Compound  System  Functional  Remark  log10 of the site-normalized net reaction rate in s⁻¹ at 150 °C, with competing channels neglected  log10 of the site-normalized net reaction rate in s⁻¹ at 250 °C, with competing channels neglected  log10 of the site-normalized net reaction rate in s⁻¹ at 350 °C, with competing channels neglected
amorphous HfO2 surface with an OH density of 6.7 nm⁻²  reaction O-H* + Hf(NMe2)4 → O-Hf(NMe2)3* + HNMe2 (Hf(NMe2)4 = tetrakis(dimethylamido)hafnium) at a full inhibitor layer of 1,2-ethanedithiol (bound by ethanedithiol + OH* → C2H5S2* + H2O; 3.3 per nm²), less one molecule per cell,, 1.19 nm² surface unit cell, gas-phase pressure of 10 Pa  transition-state theory on r²SCAN+rVV10  not checked against measurements; from a constrained structure, not a true saddle; one patch of a glass that a learned potential made; with estimated vibrations  4.1  4.1  3.5